(100) tetragonal LaCoSb2 surface (space group #129), 6.5 Å thick film
functional: PBEsol+SOC
remark: doubtful: it includes the strain energy of another functional's geometry
surface energy per unit area: 1.02 J/m2